formula, space group, system, theory, result, measured
RbKCa2F6, Fm-3m, [001] axis strained uniaxially by +3%, HSE06@PBE, calculated VBM–CBM gap 8.4 eV, -
LuF3, P-3m1, [0001] axis strained uniaxially by -1.2%, DFT (PBE), calculated density 7.043 g/cm^3; mean ε_trans 0.116 %, "unstrained LuF3 (orthorhombic, Pnma): density 8.3 g/cm³ (298 K)"